* In4As3Sb (P1): B3LYP (remark: doubtful: the k-mesh, or the interpolation on it, may be too coarse) calculated width of the largest electronic gap close to E_F 0.549 eV, calculated gap between the highest occupied and lowest unoccupied levels 0.549 eV